Calculated properties

With DFT (r2SCAN), we obtain for Cu₄ZnHgSn₂Se₆Te₂ (Cm) an energy of mixing from Cu2HgSnSe3Te and Cu2ZnSnSe3Te in the Cm structure of 4.081 meV/atom.